First-principles data

one Mn atom on free-standing pristine graphene, at 2% biaxial tension (where it lands) was studied in r²SCAN+rVV10 (remark: the spin state depends on the k-mesh), where its Hirshfeld moment of Mn equals 5.50 μB and its net spin moment equals 5.01 μB.